Crystal	Symmetry	Case	Functional	Remark	Result
bare NiAl(110)	-	F atom (bonded to Ti, and to Al of the surface; one of 3 alike) of intact adsorbed TiF4, coverage 1.08 per nm²	r2SCAN ΔSCF on r2SCAN+rVV10 geometries	not checked against measurements	F 1s binding energy shift relative to F bonded to Ti in gas-phase TiF4 (work function of the adsorbate-free surface added) -2.82 eV; F 1s XPS shift due to initial-state effects, relative to Ti-bound F in TiF4 vapor, after adding the work function of the surface without adsorbate -0.15 eV; final-state contribution to the F 1s core-level shift relative to F bonded to Ti in gas-phase TiF4, with the work function of the adsorbate-free surface added -2.67 eV
clean TiN(100)	-	F atom (bonded to C, and to Ti of the surface; one of 2 alike) of intact adsorbed CF3COOH, θ = 0.86 nm⁻²	RPBE ΔSCF on r2SCAN+rVV10 geometries	not checked against measurements; at best metastable, as a reacted form is lower	F 1s binding energy shift relative to F bonded to C in gas-phase CF3COOH (work function of the adsorbate-free surface added) -2.83 eV
bare Cu(111) surface	-	F atom (bonded to 3 Cu of the surface) of reacted GeF4 (split into F3Ge (on Cu) and F (on Cu)), θ = 1.14 nm⁻²	PBEsol ΔSCF on r2SCAN+rVV10 geometries	not checked against measurements; other products may be lower	F 1s binding energy shift relative to F bonded to Ge in gas-phase GeF4 (work function of the adsorbate-free surface added) -5.75 eV
bare α-Al2O3(0001)	-	F atom (in C5HF6O2; bonded to C; one of 6 alike) of reacted hexafluoroacetylacetone (enol) (split into C5HF6O2 (on Al) and H (on O)), coverage 0.73 per nm²	r2SCAN ΔSCF on r2SCAN+rVV10 geometries	not checked against measurements; other products may be lower	F 1s core-electron binding energy (CEBE) shift referenced to an isolated Hhfac molecule (F attached to C, 1.34 Å from the adjacent heavy atom) -0.63 eV; initial-state part of the F 1s shift (relative to F bonded to C in gaseous Hhfac, 1.34 Å from its heavy neighbour) 0.12 eV; final-state (screening) part of the F 1s shift (relative to F bonded to C in gaseous Hhfac, 1.34 Å from its heavy neighbour) -0.75 eV
a-HfO2 (6.7 OH/nm²)	-	F atom (bonded to Xe, and to Hf of the surface) of intact adsorbed XeF2, θ = 0.84 nm⁻²	r2SCAN ΔSCF on r2SCAN+rVV10 geometries	not checked against measurements; one small patch, and a learned potential made the glass; at best metastable, as a reacted form is lower; less sure, as electrons probably drifted into a level that the hole pulls down	E_B(F 1s) − E_B(F 1s, F bonded to Xe in XeF2 gas) -1.09 eV; final-state term of ΔBE(F 1s) vs. gas-phase XeF2 (reference F bonded to Xe) -1.83 eV
bare CoSi2(111), ending in a Si-Co-Si trilayer	-	F atom (bonded to Si of the surface) of reacted SiF4 (split into F3Si (on Co) and F (on Si)), coverage 0.91 per nm²	r2SCAN ΔSCF on r2SCAN+rVV10 geometries	not checked against measurements; other products may be lower	F 1s binding energy shift relative to F bonded to Si in gas-phase SiF4 (work function of the adsorbate-free surface added) -4.88 eV; F 1s XPS shift due to initial-state effects, relative to Si-bound F in SiF4 vapor, after adding the work function of the surface without adsorbate -1.05 eV; final-state contribution to the F 1s core-level shift relative to F bonded to Si in gas-phase SiF4, with the work function of the adsorbate-free surface added -3.83 eV
CaF2	Fm-3m	vacancy of Ca next to interstitial F, charge -1, atom: F with 1 F at 1.43 Å and 3 Ca at 2.73 to 2.74 Å, bonded to the defect's own F	r2SCAN ΔSCF	such values missed their lab check, which had only other elements; less sure, as charge may have moved towards the hole	F 1s binding energy shift with respect to the pristine bulk 2.25 eV; final-state relaxation contribution to the F 1s BE shift from the perfect-lattice value -2.41 eV
bare RuAl(110)	-	F atom (bonded to Al and 2 Ru of the surface) of reacted NF3 (split into N (on Al and Ru) and 3 × F (on Al and Ru)), coverage 1.00 per nm²	PBEsol ΔSCF on r2SCAN+rVV10 geometries	not checked against measurements; other products may be lower	F 1s binding energy shift relative to F bonded to N in gas-phase NF3 (work function of the adsorbate-free surface added) -5.57 eV
diamond cubic Si	Fd-3m, no. 227	substitutional Sb impurity neighboring a F interstitial defect (Sb_Si–F_i), charge 0, atom: F with 1 Si at 1.76 Å, part of the defect	HSE06 ΔSCF on r2SCAN geometries	such values missed their lab check, which had only other elements; one k-point can split like atoms by about 0.3 eV	F 1s core-level binding energy shift relative to interstitial F in charge state +1 -3.60 eV
clean anatase TiO2(101) surface	-	F atom (bonded to Ti of the surface) of reacted MoF6 (split into F5Mo (on O and Ti) and F (on Ti)), θ = 0.86 nm⁻²	HSE06 ΔSCF on r2SCAN+rVV10 geometries	not checked against measurements; other products may be lower	E_B(F 1s) − E_B(F 1s, F bonded to Mo in MoF6 gas) -3.73 eV
bare Mo(110) surface	-	F atom (bonded to C; one of 3 alike) of intact adsorbed hexafluorobutadiene, θ = 0.89 nm⁻²	r2SCAN ΔSCF on r2SCAN+rVV10 geometries	not checked against measurements; at best metastable, as a reacted form is lower	chemical shift ΔE_b of the F 1s photoelectron line against C4F6 vapour (F on C, 1.31 Å from its non-hydrogen neighbour) once the substrate's work function before adsorption is added -4.12 eV; initial-state part of the F 1s shift (relative to F bonded to C in gaseous C4F6, 1.31 Å from its heavy neighbour, after adding the adsorbate-free surface's work function) -1.43 eV; final-state (screening) part of the F 1s shift (relative to F bonded to C in gaseous C4F6, 1.31 Å from its heavy neighbour, after adding the adsorbate-free surface's work function) -2.69 eV
amorphous Si3N4 with 4.3 NH2 and 4.3 NH per nm²	-	F atom (in C5HF6O2, which has no bond to the surface; bonded to C; one of 6 alike) of reacted hexafluoroacetylacetone (enol) (split into C5HF6O2 (with no bond to the surface) and H (on N)), coverage 0.86 per nm²	HSE06 ΔSCF on r2SCAN+rVV10 geometries	not checked against measurements; one small patch, and a learned potential made the glass; the surface is metastable, as it has a lower form; other products may be lower	F 1s core-electron binding energy (CEBE) shift referenced to an isolated Hhfac molecule (F attached to C, 1.35 Å from the adjacent heavy atom) -2.31 eV